| Formula | System | Functional | E_vac − E_VBM [eV] |
|---|---|---|---|
| α-GeTe | (11-20) facet, t_film = 12.7 Å | DFT (LDA) | 4.88 |